When AlB2N3 [Imm2] (at 8 gigapascals) is calculated with PET-OMAD-S (machine-learned potential), the orientation-averaged phonon thermal conductivity at 300 K is 156.6 W/mK and the average κL at 300 K (isotopically pure) is 165.3 W/mK. When Al2ScBN4 [Pm] is calculated with AM05 (remark: doubtful: it includes the strain energy of another functional's geometry), the mixing energy relative to ScAl3N4 and ScB3N4 in the Pm structure is 154.9 meV atom⁻¹. We ran GGA-PBEsol on Rb3LaBr6 [C2/m] (remark: without LO-TO splitting) and found that its ω_max(Γ) is 164 cm^-1. We ran rev-vdW-DF2 on Al5PtTi2 [Cmmm] and found that its atomic volume is 15.3 Å³/atom.